{"formula": "Ti(CH3CH(CH2)CH3)Cl3* → Ti(CH3C(CH2)CH3)Cl3* + H* on the Al-terminated Al3Ti(110) surface", "xc": "r2SCAN+rVV10//rev-vdW-DF2", "remark": "this method puts whole depositions too far uphill", "reaction energy (each species adsorbed separately) [eV]": 0.47}
{"formula": "Cl transfer from Al(N(CH3)2)3Cl* to the Al/Sc-terminated Al3Sc(111) surface to give Al(N(CH3)2)3* and Cl*", "xc": "rev-vdW-DF2", "remark": "this method puts whole depositions too far uphill", "reaction energy (each species adsorbed separately) [eV]": 0.00}
{"formula": "a-SiO2 (4.1 OH/nm²)", "case": "reaction AsH3 → AsH2* + H* (with the H going to the surface's O, opening one of the surface's Si-O bonds), 1.45 nm² cell", "xc": "optB88-vdW//r2SCAN+rVV10", "remark": "not checked against measurements; one patch of a glass that a learned potential made; the slab has a lower form", "reaction energy (from the separated reactants to the adsorbed products) [eV]": 0.60}
{"formula": "Mo(NH3)(OH)(ad) → MoO(NH3)(ad) + H(ad) on β-Mo2N(001) (Mo/N-terminated)", "xc": "optB88-vdW//rev-vdW-DF2", "remark": "this method puts whole depositions too far uphill", "reaction energy (each species adsorbed separately) [eV]": -0.65}